Computed values

Task: estimate the r2SCAN result for trigonal sodium uranyl tricarbonate.
Answer: energy separation between the two lowest conduction bands 0.00 eV, m$_{dh}$* 35 mₑ, effective density of states in the valence band at 300 K 5.1e+21 cm^-3 and energy separation ΔE to the next valence band 0.00 eV

Q: What does r2SCAN give for cubic NpYK$_2$O$_6$ (Fm-3m, No. 225)?
A: The energy separation between the two lowest conduction bands is 0.81 eV, the effective mass of holes is 2.7 mₑ, the m$_{dh}$* is 24 mₑ, the effective density of states in the valence band at 300 K is 3e+21 cm^-3 and the energy separation ΔE to the next valence band is 0.00 eV.

Q: What does r2SCAN give for hexagonal K$_2$TiF$_6$ (potassium hexafluorotitanate(IV)) (P6$_3$mc, No. 186)?
A: The energy separation between the two lowest conduction bands is 0.00 eV, the effective mass of holes is 13 mₑ, the m$_{dh}$* is 20 mₑ, the effective density of states in the valence band at 300 K is 2.3e+21 cm^-3 and the energy separation ΔE to the next valence band is 0.00 eV.

Q: What does r2SCAN give for cubic ZnTiF$_6$ (zinc hexafluorotitanate) (Fm-3m, No. 225)?
A: The energy separation between the two lowest conduction bands is 0.00 eV, the effective mass of holes is 1.5 mₑ, the m$_{dh}$* is 13 mₑ, the effective density of states in the valence band at 300 K is 1.2e+21 cm^-3 and the energy separation ΔE to the next valence band is 0.00 eV.

Q: What does r2SCAN give for BaLaMgSbO6 (F-43m)?
A: The energy separation between the two lowest conduction bands is 0.00 eV, the effective mass of holes is 1.9 mₑ, the m$_{dh}$* is 6.6 mₑ, the effective density of states in the valence band at 300 K is 4.3e+20 cm^-3 and the energy separation ΔE to the next valence band is 0.00 eV.

Q: What does r2SCAN give for orthorhombic CeTlF$_5$ (Immm, No. 71)?
A: The energy separation between the two lowest conduction bands is 0.15 eV, the effective mass of holes is 2.4 mₑ, the m$_{dh}$* is 5.6 mₑ, the effective density of states in the valence band at 300 K is 3.3e+20 cm^-3 and the energy separation ΔE to the next valence band is 1.62 eV.

Task: estimate the r2SCAN result for trigonal CeLiNaF$_6$ (P-31c, No. 163).
Answer: energy separation between the two lowest conduction bands 0.00 eV, effective mass of holes 11 mₑ, m$_{dh}$* 20 mₑ, effective density of states in the valence band at 300 K 2.3e+21 cm^-3 and energy separation ΔE to the next valence band 0.00 eV

Q: What does r2SCAN give for cubic PuSrRb$_2$O$_6$ (Fm-3m, No. 225)?
A: The energy separation between the two lowest conduction bands is 1.06 eV, the effective mass of holes is 7.0 mₑ, the m$_{dh}$* is 33 mₑ, the effective density of states in the valence band at 300 K is 4.9e+21 cm^-3 and the energy separation ΔE to the next valence band is 0.00 eV.